Computed values

According to DFT-r2SCAN, a Ga atom (bonded to 5 O; 3.92 Å from the defect) at an O vacancy (charge 0; the missing O was bonded to 1 In and 2 Ga; nearest metals Ga at 1.5 Å, In at 1.9 Å, Ga at 2.4 Å, Ga at 3.3 Å and Ga at 3.7 Å) in amorphous In-Ga-Zn-O (In:Ga:Zn = 2:3:1) (remark: not checked against measurements; a learned potential made the glass; with the core hole its sign may differ) has an initial-state Ga 1s core-level shift (CLS) from the mean Ga binding energy in the defect-free film of -0.34 eV and a Ga 1s binding energy shift in the initial-state approximation, relative to the same atom without the defect of 0.06 eV. At the DFT-r2SCAN level, a Ga atom (bonded to 4 O; 3.93 Å from the defect) at interstitial H (charge -1; as a hydroxyl; nearest metals Zn at 2.3 Å, Ga at 2.4 Å, Ga at 2.5 Å, Zn at 2.6 Å and Ga at 3.3 Å) in amorphous Ga-Zn-O with Ga:Zn = 2:1 (remark: not checked against measurements; a learned potential made the glass; it may ionize in a larger cell; metals trap two of the electrons; without the cell's charged background, about 0.2 eV higher per unit of positive charge; with the core hole its sign may differ) shows an initial-state Ga 1s core-level shift (CLS) from the mean Ga binding energy in the defect-free film of -0.15 eV and a Ga 1s binding energy shift in the initial-state approximation, relative to the same atom without the defect of -0.41 eV. At the DFT-r2SCAN level, a Ga atom (bonded to 4 O; 2.67 Å from the defect) at an O vacancy holding two H (charge 0; as two H on metals; the missing O was bonded to 2 Ga and 1 Zn; nearest metals Ga at 1.7 Å, Ga at 1.9 Å, Zn at 2.0 Å, Ga at 3.0 Å and Ga at 3.2 Å) in amorphous Ga-Zn-O with Ga:Zn = 5:1 (remark: not checked against measurements; a learned potential made the glass; with the core hole its sign may differ) shows an initial-state Ga 1s core-level shift (CLS) from the mean Ga binding energy in the defect-free film of 0.02 eV and a Ga 1s binding energy shift in the initial-state approximation, relative to the same atom without the defect of -0.23 eV. At the DFT-r2SCAN level, a Ga atom (bonded to 5 O; 3.23 Å from the defect) at interstitial H (charge -1; as a hydroxyl; nearest metals Ga at 2.4 Å, Ga at 2.4 Å, Zn at 2.6 Å, Ga at 3.2 Å and Ga at 3.3 Å) in a-InGaZnO4 model prepared by cooling at 3 K/ps (remark: not checked against measurements; a learned potential made the glass; it may ionize in a larger cell; metals trap two of the electrons, and in HSE06 such forms are almost never as stable as charge +1; without the cell's charged background, about 0.2 eV higher per unit of positive charge; with the core hole its sign may differ) shows an initial-state Ga 1s core-level shift (CLS) from the mean Ga binding energy in the defect-free film of -0.14 eV and a Ga 1s binding energy shift in the initial-state approximation, relative to the same atom without the defect of 0.12 eV. According to DFT-r2SCAN, a Ga atom (bonded to 4 O; 2.74 Å from the defect) at interstitial H (charge -1; as a hydroxyl; nearest metals Ga at 2.4 Å, In at 2.6 Å, Ga at 2.7 Å, Ga at 2.9 Å and Ga at 2.9 Å) in amorphous In-Ga oxide (In:Ga = 1:5) (remark: not checked against measurements; a learned potential made the glass; metals trap two of the electrons, and in HSE06 such forms are almost never as stable as charge +1; without the cell's charged background, about 0.2 eV higher per unit of positive charge; with the core hole its sign may differ) has an initial-state Ga 1s core-level shift (CLS) from the mean Ga binding energy in the defect-free film of -0.10 eV and a Ga 1s binding energy shift in the initial-state approximation, relative to the same atom without the defect of 0.05 eV. According to DFT-r2SCAN, a Ga atom (bonded to 5 O; 3.88 Å from the defect) at an O vacancy holding one H (charge +1; as H on metal; the missing O was bonded to 4 In; nearest metals In at 2.0 Å, In at 2.3 Å, In at 2.4 Å, In at 2.5 Å and In at 3.3 Å) in amorphous In-Ga-O with In:Ga = 2:1 (remark: not checked against measurements; a learned potential made the glass; includes a lasting rearrangement of the glass; without the cell's charged background, about 0.2 eV higher per unit of positive charge; with the core hole its sign may differ) has an initial-state Ga 1s core-level shift (CLS) from the mean Ga binding energy in the defect-free film of 0.22 eV and a Ga 1s binding energy shift in the initial-state approximation, relative to the same atom without the defect of -0.03 eV. According to DFT-r2SCAN, a Ga atom (bonded to 4 O; 2.99 Å from the defect) at an O vacancy (charge 0; the missing O was bonded to 3 In; nearest metals In at 1.6 Å, In at 2.2 Å, In at 2.6 Å, In at 2.8 Å and Ga at 3.0 Å) in amorphous In-Ga-O with In:Ga = 3:1 (remark: not checked against measurements; a learned potential made the glass; with the core hole its sign may differ) has an initial-state Ga 1s core-level shift (CLS) from the mean Ga binding energy in the defect-free film of 0.05 eV and a Ga 1s binding energy shift in the initial-state approximation, relative to the same atom without the defect of 0.00 eV. According to DFT-r2SCAN, a Ga atom (bonded to 4 O; 1.84 Å from the defect) at an O vacancy (charge +2; the missing O was bonded to 1 Ga and 2 Zn; nearest metals Ga at 1.8 Å, Zn at 2.1 Å, Zn at 2.5 Å, Zn at 3.2 Å and Zn at 3.6 Å) in amorphous Ga-Zn oxide (Ga:Zn = 1:5) (remark: not checked against measurements; a learned potential made the glass; without the cell's charged background, about 0.2 eV higher per unit of positive charge; with the core hole its sign may differ) has an initial-state Ga 1s core-level shift (CLS) from the mean Ga binding energy in the defect-free film of 0.24 eV and a Ga 1s binding energy shift in the initial-state approximation, relative to the same atom without the defect of 0.40 eV. According to DFT-r2SCAN, a Ga atom (bonded to 5 O; 3.95 Å from the defect) at an O vacancy holding one H (charge +1; as H on metal; the missing O was bonded to 1 In and 2 Ga; nearest metals Ga at 1.8 Å, Ga at 2.2 Å, In at 3.3 Å, In at 3.4 Å and Ga at 3.5 Å) in amorphous In-Ga-Zn oxide (In:Ga:Zn = 1:2:1) (remark: not checked against measurements; a learned potential made the glass; without the cell's charged background, about 0.2 eV higher per unit of positive charge; with the core hole its sign may differ) has an initial-state Ga 1s core-level shift (CLS) from the mean Ga binding energy in the defect-free film of -0.05 eV and a Ga 1s binding energy shift in the initial-state approximation, relative to the same atom without the defect of 0.01 eV. At the DFT-r2SCAN level, a Ga atom (neighbours O at 1.86, 1.89, 2.02 and 2.21 Å; H at 1.59 Å; nearest metal Ga at 2.84 Å; 1.59 Å from the defect) at an O vacancy holding two H (charge 0; as two H on metals; the missing O was bonded to 2 Ga and 1 Zn; nearest metals Ga at 1.8 Å, Ga at 2.1 Å, Zn at 2.1 Å, Ga at 3.5 Å and Zn at 3.7 Å) in amorphous Ga-Zn oxide (Ga:Zn = 1:1) (remark: not checked against measurements; a learned potential made the glass; with the core hole its sign may differ) shows an initial-state Ga 1s core-level shift (CLS) from the mean Ga binding energy in the defect-free film of 0.50 eV and a Ga 1s binding energy shift in the initial-state approximation, relative to the same atom without the defect of 0.29 eV. At the DFT-r2SCAN level, a Ga atom (bonded to 4 O; 3.29 Å from the defect) at an O vacancy with one H 2.6 Å away (charge -1; as H on metal; the missing O was bonded to 4 Ga; the metals nearest to the vacant site are Ga at 1.5 Å, Ga at 1.8 Å, Ga at 2.3 Å, Ga at 2.3 Å and Ga at 3.3 Å) in glassy Ga2O3 (remark: not checked against measurements; a learned potential made the glass; metals trap two of the electrons; without the cell's charged background, about 0.2 eV higher per unit of positive charge; with the core hole its sign may differ) shows an initial-state Ga 1s core-level shift (CLS) from the mean Ga binding energy in the defect-free film of -0.11 eV and a Ga 1s binding energy shift in the initial-state approximation, relative to the same atom without the defect of -0.18 eV.